[RPBE//rev-vdW-DF2] reaction Mo((CH3)3CN)2Cl2(g) + CH3CH2OH(g) → Mo(s) + 2 CH3C(CH3)NH(g) + CH3CHO(g) + C2H4(g) + 2 HCl(g) (remark: this method missed its lab check, putting depositions too far uphill): electronic reaction energy = 3.32 eV, reaction free energy with each gas at 1 bar (200 °C) = -0.14 eV, reaction free energy with each gas at 1 bar (300 °C) = -0.77 eV, reaction free energy with each gas at 1 bar (400 °C) = -1.39 eV
[RPBE//rev-vdW-DF2] reaction RuH2(PF3)4(g) + 1/2 O2(g) → Ru(s) + 4 PF3(g) + H2O(g) (remark: this method missed its lab check, putting depositions too far uphill): electronic reaction energy = -0.70 eV, reaction free energy with each gas at 1 bar (200 °C) = -3.43 eV, reaction free energy with each gas at 1 bar (300 °C) = -3.98 eV, reaction free energy with each gas at 1 bar (400 °C) = -4.51 eV
[optB88-vdW//rev-vdW-DF2] reaction 1/2 [RhCl(CO)2]2(g) + 1/4 Si2H6(g) → Rh(s) + 1/2 SiCl2(g) + 2 CO(g) + 3/4 H2(g) (remark: this method missed its lab check, putting depositions too far uphill): electronic reaction energy = 1.47 eV, reaction free energy with each gas at 1 bar (200 °C) = -0.33 eV, reaction free energy with each gas at 1 bar (300 °C) = -0.67 eV, reaction free energy with each gas at 1 bar (400 °C) = -1.00 eV